Calculated properties

[SevenNet-l3i5 (machine-learned potential)] Cs2SrF4 (I4/mmm, #139): bulk modulus B_0 = 27 GPa